Calculated properties

Compound, Space group, Theory, Energy of mixing from CdSe and HgSe in the F-43m structure [meV/atom]
ordered Cd0.25Hg0.75Se, "P-43m, No. 215", OFR2, 3.653